1. YRuPO in P4/nmm, #129: HSE06 theoretical band gap 0.0 eV
2. CaGa3Al in I4mm, at 8 GPa: r2SCAN+D4 theoretical band gap 0.0 eV
3. wurtzite beryllium selenide in P63mc, #186, [1-100]–[11-20] shear strain: +4.5%: HSE06 theoretical band gap 3.8 eV; vs experiment: unstrained BeSe (F-43m): band gap 4.0 eV
4. Ca4As2BrI in R-3m, #166, [11-20]–[1-100] shear strain: +4.5%: HSE06 theoretical band gap 2.1 eV
5. In2GaAlSb3As in P1: PBEsol+D3 (remark: doubtful: the gap is so narrow that the bands may be crossed or inverted) theoretical band gap 0.0 eV
6. Cs3NaMoWO8 in P3m1, #156, +1% equibiaxial strain in (0001): RS-DDH theoretical band gap 8.0 eV
7. La2Ni3Si in P-6m2, #187: LDA theoretical band gap 0.0 eV
8. Ba2SrSc4O9 in R-3m, #166: LDA theoretical band gap 3.4 eV